formula & symmetry & functional & result \\
\hline
ordered Mg$_{0.5}$Zn$_{0.5}$S$_{0.75}$Se$_{0.25}$ & P4/mmm & PBEsol & C33 159.1 GPa; C44 50.12 GPa; ν (Hill average) 0.248; longitudinal wave velocity of the polycrystalline aggregate 5.959 km s⁻¹; polycrystalline transverse sound velocity 3.449 km s⁻¹; elastic Debye temperature θ$_{D}$ 440.7 K \\
Al3 Nb2 Ru1 & P6$_{3}$/mmc & PBEsol & C33 280.2 GPa; C44 107.8 GPa; ν (Hill average) 0.274; longitudinal wave velocity of the polycrystalline aggregate 6.752 km s⁻¹; polycrystalline transverse sound velocity 3.769 km s⁻¹; elastic Debye temperature θ$_{D}$ 503.8 K \\
Co1 Ge2 Ti1 & P4/nmm & PBEsol & C33 220.2 GPa; C44 93.54 GPa; ν (Hill average) 0.246; longitudinal wave velocity of the polycrystalline aggregate 5.864 km s⁻¹; polycrystalline transverse sound velocity 3.401 km s⁻¹; elastic Debye temperature θ$_{D}$ 465.9 K \\
Al1 Fe5 Si4 & P4/mmm & PBEsol & C33 440.7 GPa; C44 130.9 GPa; ν (Hill average) 0.254; longitudinal wave velocity of the polycrystalline aggregate 8.049 km s⁻¹; polycrystalline transverse sound velocity 4.620 km s⁻¹; elastic Debye temperature θ$_{D}$ 700.2 K \\
ordered Hf$_{1.5}$Ti$_{0.5}$BiP & P3m1 & HSE06 & C33 204.6 GPa; C44 107.1 GPa; ν (Hill average) 0.254 \\
Ba1 In3 Sr2 & P4/mmm & PBEsol & C33 41.79 GPa; C44 28.49 GPa; ν (Hill average) 0.268 \\
Ti4N3 & I4/mmm & PBEsol & C33 459.4 GPa; C44 143.2 GPa; ν (Hill average) 0.275 \\
IrGa4Al & I4/mcm & PBEsol & C33 237.2 GPa; C44 15.89 GPa; ν (Hill average) 0.363 \\
O4 V1 W1 & I4$_{1}$md & HSE06 & C33 416.0 GPa; C44 134.6 GPa; ν (Hill average) 0.293 \\
O1 Sb1 Y1 Zn1 & P4/nmm & PBEsol & C33 104.4 GPa; C44 10.46 GPa; ν (Hill average) 0.344 \\
Ru6RhAl7 & P4/mmm & HISS & C33 411.0 GPa; C44 136.0 GPa; ν (Hill average) 0.257 \\
Mo7 N8 Ti1 & P$\bar{6}$m2 & PBEsol & C33 781.0 GPa; C44 239.2 GPa; ν (Hill average) 0.241 \\